First-principles data

DFT-r2SCAN run on Al3Ni(010) surface (C2/m), without spin polarization finished: surface energy per unit area = 1.21 J/m2
DFT-r2SCAN run on antifluorite Rh2As(110) surface finished: surface energy per unit area = 1.63 J/m2
r2SCAN+rVV10 run on OsRuTe4(100) surface (P2_1/c) finished: surface energy per unit area = 1.23 J/m2
DFT-r2SCAN run on Nb2PbO6(110) surface (C2/c) finished: surface energy per unit area = 0.67 J/m2
DFT-r2SCAN run on GaHf4Ge(101) surface (I422) finished: surface energy per unit area = 2.08 J/m2
DFT-r2SCAN run on Ga2W(111) surface (Cmcm) finished: surface energy per unit area = 1.72 J/m2
r2SCAN+rVV10 run on NiIrGe2 (Pmn21), (111) surface, no spin finished: surface energy per unit area = 1.99 J/m2
DFT-r2SCAN run on ordered LaGa0.5Al0.5O3(10-14) surface (R-3) finished: surface energy per unit area = 1.32 J/m2
DFT-PBEsol run on W8Ta3N18(302) surface (Amm2) finished: surface energy per unit area = 2.59 J/m2
DFT-PBEsol run on NiAs-type SnPt(20-21) surface (P6_3/mmc) finished: surface energy per unit area = 1.26 J/m2
r2SCAN+rVV10 run on BeCu2SiTe4(210) surface (Pmn2_1) finished: surface energy per unit area = 0.49 J/m2
DFT-r2SCAN run on Ca2Sr2KN2ClF2(10-17) surface (R3m) finished: surface energy per unit area = 0.54 J/m2
DFT-r2SCAN run on Fe2Ni13O16(021) surface (C2/m) finished: surface energy per unit area = 1.56 J/m2
DFT-r2SCAN run on Ni11Ta2Ti2Te(001) surface (I-4m2), without spin polarization finished: surface energy per unit area = 0.07 J/m2
DFT-r2SCAN run on Al3LiNa6Ge2O12(001) surface (Pc) finished: surface energy per unit area = 1.18 J/m2
DFT-r2SCAN run on Co2VNbSi2(101) surface (P-4m2), without spin polarization (remark: may be polar) finished: surface energy per unit area = 2.52 J/m2
DFT-r2SCAN run on MgZr2O5 (C2/c), (100) surface finished: surface energy per unit area = 1.20 J/m2
r2SCAN+U+rVV10 run on MgVO2 (R-3m), (10-14) surface finished: surface energy per unit area = 1.47 J/m2
DFT-r2SCAN run on Ti8C3N4 (I4/mmm), (001) surface finished: surface energy per unit area = 1.78 J/m2
r2SCAN+rVV10 run on GaTlTe2(321) surface (I4/mcm) finished: surface energy per unit area = 0.36 J/m2
DFT-r2SCAN run on Ti2LaCsO6(001) surface (P4/mmm) finished: surface energy per unit area = 0.29 J/m2
DFT-r2SCAN run on Bi3Gd13O24(001) surface (Pm) finished: surface energy per unit area = 0.66 J/m2
DFT-r2SCAN run on Ti4Ru3 (R-3), (11-20) surface finished: surface energy per unit area = 2.53 J/m2
r2SCAN+rVV10 run on Pd5Lu3(111) surface (Cmcm) finished: surface energy per unit area = 1.60 J/m2